r2SCAN+rVV10 gives AmScSb (P4/nmm) a formation enthalpy of -0.9 eV/atom.
r²SCAN gives As1 Cl1 K6 O5 (F-43m, No. 216) an electron DOS mass mde of 0.49 mₑ, an electron effective density of states (Nc) at 300 K of 8.7e+18 cm⁻³, a CB1–CB2 separation of 2.04 eV and an energy separation between the two highest valence bands of 0.00 eV.
r²SCAN predicts that BaCu(SeO3)2 (C2/c) has a net spin moment of 0.0 μB/atom.
r²SCAN gives Ga1 Si1 Y2 (P21/m, No. 11) a fractional change in magnetic moment per fractional change in volume of -0.45 and a bulk modulus of 82.1 GPa.